Calculated properties

* LiGaP2S6 in R3: r²SCAN calculated smallest direct band-gap energy E_g,dir 2.40 eV
* InAl4N5 in Pna21: HSE volume 11.2 Å3/atom
* Y2MoO6 in C2/c, temperature: 300: Boltzmann equation in r2SCAN average κ_L (r2SCAN, 300 K) 3.03 W/mK, lattice thermal conductivity along the least conductive direction at room temperature (BTE, r2SCAN) 2.60 W/mK, ratio of maximum to minimum directional lattice thermal conductivity at room temperature from the Boltzmann transport equation with the r2SCAN functional 1.42, mean fractional phonon linewidth ⟨Γ/ω⟩ at room temperature from r²SCAN 2.4 %, relative coherence contribution to the lattice thermal conductivity at room temperature (BTE, r2SCAN) 20.00 %
* Mg2MoN3 in Cmcm: r²SCAN ρ 4.41 g/cm³, energy above the convex hull of competing phases 134 meV per atom, E_coh per atom 4.79 eV per atom, N(E_F) 0.16 per eV per atom
* LaBiS in P4/nmm, (101) slab: r²SCAN ionization energy 4.59 eV
* Li3Sc4Ni4Zn3Sb7 in R3: HSE volume 19.4 Å3/atom
* Ba4ZrAs4 in P21/c: HSE calculated smallest direct band-gap energy E_g,dir 1.54 eV
* LaCu7O12 in Im-3: r2SCAN+U maximum on-site magnetic moment 0.84 μB, J_s 0.00 T, energy advantage of parallel spin alignment over the best alternative arrangement -217 meV per magnetic atom
* Rb2K4O in I4/mmm, (001) surface: r²SCAN E_vac − E_F 2.03 eV
* CuPdO2 in I4122, temperature: 300: r2SCAN+U (remark: without scattering by spins) maximum directional κ_L at room temperature from the r2SCAN+U phonon Boltzmann transport equation 62.71 W/mK, directionally averaged isotopically pure lattice thermal conductivity κ_lat at room temperature from the Boltzmann transport equation with r²SCAN+U 65.57 W/mK, κ_ph,a (300 K, r2SCAN+U BTE) 62.71 W/mK, r2SCAN+U phonon thermal conductivity in the b direction at room temperature from the Boltzmann transport equation 62.71 W/mK, phonon thermal conductivity in the c direction at room temperature from the BTE with r2SCAN+U force constants 59.44 W/mK
* CaY4BiSe4 in I4/m, (001) surface: r2SCAN+rVV10 E_vac − E_F 2.72 eV
* Cs2KSc(BO3)2 in P21, temperature: 300: HSE lattice thermal conductivity along the most conductive direction at room temperature from the Boltzmann transport equation with HSE06 0.70 W/mK, directionally averaged lattice thermal conductivity κ_L of the isotopically pure crystal at room temperature from the HSE06 phonon BTE 0.62 W/mK, four-phonon scattering fraction for heat-carrying phonons at room temperature (BTE, HSE06) 26.9 %, MFP below which phonons contribute 50% of κ_lat at room temperature (HSE06, BTE) 11.9 nm, lattice thermal conductivity along the a axis at room temperature from the Boltzmann transport equation with HSE06 0.61 W/mK, b-axis lattice thermal conductivity at room temperature (HSE06, phonon BTE) 0.70 W/mK
* InAl5Sb6 in Cm: r2SCAN+rVV10 ρ 4.45 g/cm³, energy above the convex hull of competing phases 47 meV per atom, E_coh per atom 3.36 eV per atom
* MgBeMn2Ga4Mo3O16 in P3m1, (01-13) slab: r²SCAN (remark: may be polar) surface energy σ 1.45 J m-2
* Lu3BiMo2O12 in P21/c, temperature: 300: Boltzmann equation in PET-MAD, on a structure that the potential relaxed and DFT didn't relative coherence contribution to the lattice thermal conductivity at room temperature (BTE, machine-learned potential) 48.51 %, relative contribution of four-phonon processes to the scattering of heat-carrying modes at room temperature, from the Boltzmann transport equation with a machine-learned potential 9.6 %, Λ at κ_cum/κ_L = 0.5 (MLP-based phonon BTE, 300 K) 8.2 nm, a-axis lattice thermal conductivity at room temperature (BTE, machine-learned potential) 1.26 W/mK, MLIP-based phonon thermal conductivity in the b direction at room temperature from Boltzmann transport theory 1.07 W/mK, phonon thermal conductivity along the c axis at room temperature from the BTE with an ML potential 1.41 W/mK
* Pr2Ni2O7 in Fd-3m: r²SCAN bulk elastic modulus 186 GPa
* GeSi2 in R-3, temperature: 600, bands: hse06, carriers: electrons, doping: 21: r2SCAN's bands fitted to HSE06's (with spin-orbit coupling) band gap used in the calculation (HSE06 with spin-orbit coupling) 0.89 eV
* PbSnS2 in Pmc21: r2SCAN+rVV10 energy separation to the next conduction band at the CBM 0.98 eV, closest approach in energy of the top valence band to the next lower band around the VBM 0.19 eV, minimum eigenvalue of the hole effective-mass tensor 0.35 m_e, largest principal effective mass of holes 1.30 m_e, abs(E_v↑ − E_v↓) 0.00 eV, splitting between the top two valence bands at the VBM 0.52 eV
* RuB3 in P-6m2, (10-10) slab: r²SCAN surface energy σ 2.20 J m-2
* ilmenite NaNbO3: r²SCAN bulk elastic modulus 87 GPa; vs lab value: NaNbO3 (Pbcm): bulk modulus 157.5 GPa (298 K)
* KTb2AgSe4 in Cmcm: HSE (remark: 4f levels left out) calculated band gap 1.89 eV
* Ti3Sn2O8 in R-3m: r²SCAN calculated smallest direct band-gap energy E_g,dir 1.58 eV
* LiMg6CoTa4O18 in P3: HSE calculated smallest direct band-gap energy E_g,dir 4.16 eV, bandgap calculated with spin–orbit coupling (SOC) 4.09 eV
* HgIn2Te3Se in P3m1: r2SCAN+rVV10 magnetic moment 0.00 Bohr magnetons per atom